Task: estimate the r2SCAN result for Sc6C2NSe3 in C2/m.
Answer: interband ε$_{2}$ at 0.5 eV 0.45, interband ε$_{2}$ at 0.75 eV 0.11, interband ε$_{2}$ at 1 eV 0.03, interband ε$_{2}$ at 1.25 eV 0.01, interband ε$_{2}$ at 1.5 eV 0.08 and interband ε$_{2}$ at 2 eV 6.3